[HSE06] ferroelectric orthorhombic hafnium oxide, vacancy on the Hf sublattice, charge -3, spin 1/2, about C1 symmetry, nucleus: Hf with 7 O at 2.00 to 2.27 Å, 2.12 Å from the atom with the most spin (remark: this charge is never the stable one; the electron may be partly the host's own; the isotropic part lacks core polarization): ¹⁷⁷Hf principal hyperfine coupling constant (smallest in magnitude) = -21.1 MHz, ¹⁷⁷Hf HFC principal value Aii (second largest in magnitude) = -22.2 MHz, hafnium-177 hyperfine interaction tensor eigenvalue farthest from zero = -23.7 MHz